DFT results

PBEsol predicts that V4CN3 (P2/m) (remark: without LO-TO splitting) has a highest Γ-point phonon frequency of 767 1/cm.
PBEsol predicts that SnGe5Pb2 (Cmm2) (remark: without LO-TO splitting) has a highest Γ-point phonon frequency of 227 1/cm.
r2SCAN gives Rb2MoF4Br2 (I4/mmm) (remark: without LO-TO splitting) a highest Γ-point phonon frequency of 585 1/cm.
GAM predicts that V2Sn (I4/mmm) ((100) plane strained biaxially by -1%) (remark: without LO-TO splitting) has a highest Γ-point phonon frequency of 303 1/cm.
AM05 gives HfGeTe (P4/nmm) (remark: without LO-TO splitting) a highest Γ-point phonon frequency of 209 1/cm.
PBEsol gives Mg3Zn3S2Se4 (Cm) (on the lattice of Cd3Zn3S2Se4) (remark: without LO-TO splitting) a highest Γ-point phonon frequency of 328 1/cm.
PBEsol gives VW3CN3 (Pmm2) (remark: without LO-TO splitting) a highest Γ-point phonon frequency of 692 1/cm.
r2SCAN predicts that Bi2O2Se (Immm) (remark: without LO-TO splitting) has a highest Γ-point phonon frequency of 338 1/cm.
PBEsol gives CdCl2 (I-42d) (remark: without LO-TO splitting) a highest Γ-point phonon frequency of 274 1/cm.
PET-OMat-S (machine-learned potential) gives Zn5S3SeTe (R3m) ((10-10) plane strained biaxially by +1.5%) (remark: without LO-TO splitting) a highest Γ-point phonon frequency of 308 1/cm.
optB88-vdW gives Li2TeI6 (R-3) (remark: without LO-TO splitting) a highest Γ-point phonon frequency of 233 1/cm.
r2SCAN predicts that In3Ga2P2Sb3 (R3m) (remark: doubtful: differences from other cells or methods may come from unequal k-meshes, smearings or other settings; without LO-TO splitting) has a highest Γ-point phonon frequency of 345 1/cm.